Simulation summary

[rev-vdW-DF2] bare AlN(10-10), ordered monolayer of the thiol C12H23F3S (R-SH → RS* + H*, R = 12,12,12-trifluorododecyl, H* on a surface anion), 2.59 molecules per nm², 2 per cell (remark: this kind of calculation missed its lab check; such changes were mostly too negative): work function change upon coating (vacuum level shift, no band bending) = -0.05 eV
[r²SCAN on HSE06 geometries] alpha-quartz SiO2 [P3221], Te on O's site, charge +1, spin 1/2, about C1 symmetry, nucleus: O with 2 Si at 1.60 to 1.62 Å, 3.07 Å from the atom with the most spin (remark: in a test radical the isotropic part was over 25% off the all-electron value): isotropic ¹⁷O HFCC = -7.11 MHz, A_dip(¹⁷O) (A∥ = A_iso + 2A_dip) = -4.07 MHz
[HSE06 on r²SCAN geometries] amorphous In-Ga oxide (In:Ga = 1:2), H atom (of a hydroxyl; nearest O at 0.987 and 1.59 Å; its O has Ga at 2.00 Å (which has 5 O), Ga at 2.14 Å (6 O), In at 2.32 Å (5 O)) at interstitial H (charge -1; as a hydroxyl; nearest metals Ga at 2.5 Å, Ga at 2.5 Å, Ga at 2.5 Å, Ga at 2.6 Å and In at 2.8 Å) (remark: such values missed their lab check, which had only other elements; a learned potential made the glass; metals trap two of the electrons, and in HSE06 such forms are almost never as stable as charge +1; includes a lasting rearrangement of the glass): ²H quadrupole coupling constant C_Q = 0.218 MHz, EFG tensor asymmetry = 0.03
[r²SCAN+rVV10] C on S's site beside C on S's site in the same plane in free-standing monolayer 2H-WS2: charge state with the lowest formation energy at midgap E_F = 0.00 e
[r²SCAN on HSE06 geometries] 4H-SiC [P63mc], Cd on Si's site, 4H polytype, charge -1, spin 1/2, on the hexagonal site of Si, about C1 symmetry, nucleus: C with 4 Si at 1.87 to 1.89 Å, 6.41 Å from the atom with the most spin (remark: in a test radical the isotropic part was over 25% off the all-electron value): ¹³C Fermi contact term a = 11.4 MHz, b(¹³C) (where A∥ = a + 2b) = 6.07 MHz
[rev-vdW-DF2] ZrSSe/ZrSe₂ heterobilayer (ZrSSe on top, ordered Se-Zr-S from the bottom) at the midpoint between the AbC AbC and AbC BcA stackings, stacking listed bottom to top, anions in uppercase, layers strained to a common in-plane lattice constant (remark: not checked against measurements; sensitive to the choice of valence shells): stacking energy relative to AbC AbC = 35.13 meV per unit cell, vertical separation between the closest atomic planes of neighboring layers = 3.154 Å
[GGA-PBEsol] germanium [Fd-3m, no. 227], ordered substitutional alloy with Ga occupying 1/16 of the Ge sites, R3m Ge₁₅Ga cell, zero net charge, [111] tensile loading, transverse and shear stresses relaxed (remark: not checked against measurements; earlier instabilities weren't tested): ideal tensile strength σ_ideal at the first Cauchy stress maximum = 13.9 GPa, critical engineering strain ε_c at peak tensile stress = 16.9 %, Δσ_ideal/σ_ideal(pure host) = 2.1 %
[rev-vdW-DF2//r²SCAN+rVV10] surface-hydroxylated m-ZrO₂(001) having 7.5 bridging hydroxyls (OH) per nm² and then taking up 5.6 HCl/nm², removal of one surface atom as H2O(g), 1.07 nm² slab cell (remark: not checked against measurements; a rebuilt layer, which a real surface needn't reach; an upper bound): minimum removal energy over the sites sampled, any ligands coming from the surface = 1.12 eV
[TASK on r²SCAN geometries] InGaZnO4 (R3m) with Ce on 11.1% of the In sites (1.4×10²¹ cm⁻³), crystal with Ga and Zn in separate layers, periodic array of neutral dopants, at the undoped r2SCAN lattice, no spin-orbit coupling (remark: not checked against measurements; dopant states pin the Fermi level, so the carrier count is an estimate): ΔE_VBM (doped minus undoped, host cores aligned) = 0.005 eV, unfolded spectral weight of the valence band maximum = 98 %, Ce character at the top of the valence band = 0.1 %, spin splitting at the top of the valence band (E_minority − E_majority) = 0.000 eV, host-core-aligned shift of the conduction band minimum (CBM) with doping = 0.145 eV, conduction-band-edge spectral weight after doping = 94 %
[HSE06 (partly with r²SCAN force constants) + T-matrix and Boltzmann transport] rhombohedral IGZO [R3m, no. 160], Au-on-In substitution, ordered host, 1×10²⁰ defects per cm³ in charge state +2, excluding free-carrier scattering (remark: the same calculation in r2SCAN missed its lab check on dopants that give free carriers; the defect's scattering is probably a little low; the change in the bonds probably reaches beyond the atoms calculated; the real, disordered material conducts heat much less well): lattice thermal conductivity along the c axis at 300 K = 15.2 W m⁻¹ K⁻¹
[r²SCAN] β-Si₃N₄(0001), bare and reconstructed, one impact of a neutral 25 eV Br atom, incidence along the surface normal, lateral distance 1.78 Å to the N atom 0.8 Å below the top and 0.46 Å to the Si atom 1.9 Å below the top, slab temperature 0 K (remark: not checked against measurements; a longer run might end differently; one trajectory, not a mean): ΔE_lasting = E(relaxed slab with Br) + E(whatever left it, at rest) − E(untouched slab) − E(free Br) = -1.83 eV
[HISS] interstitial Si near the interface of Si4O5N2 on Si(001), 1.6 Å into the Si from interface 1, bonded to 1 N + 1 O + 1 Si at charge +2, bonded to 2 Si at charge -1, Fermi level at the VBM of Si, against Si (remark: one site in one model; its depth differs with its charge; not checked against measurements): formation energy for a defect charge of +2 = 2.23 eV, formation energy for a defect charge of -1 = 4.50 eV